Computed values

We ran HSE06 on r2SCAN+rVV10 geometries on polar orthorhombic (Pca21) HfO₂ with La on 6.25% of the cation sites and compensating vacancies on 1.56% of the O sites (on a (111) polar-phase template at 0% epitaxial strain, in its own energetically favored orientation, one Hf₃₀La₂O₆₃ quasirandom configuration) (remark: not checked against measurements) and found that its highest filled level relative to the polar Pca21 film's (aligned at the anions) is 0.00 eV and its lowest empty level relative to the polar Pca21 film's (aligned at the anions) is 0.00 eV. When diffusion of the interstitial C along the coincidence interface of Al3Sc(111) with Si-terminated 3C-SiC(111) (near-coincidence 4:13 cell, rotated through 13.9°, SiC layer under 4.1% and 4.1% in-plane strain) is calculated with RPBE (remark: the same calculation in r2SCAN missed its lab check; an idealized interface), the segregation energy from the same defect in bulk Al3Sc (negative if bound) is -0.60 eV.